Computed values

rhombohedral K₃Rb₃Te₂SSe₃ (R3, #146) by SOGGA11 => energy of mixing from RbKTeSe and RbKSSe in the P3m1 structure 1.139 meV/atom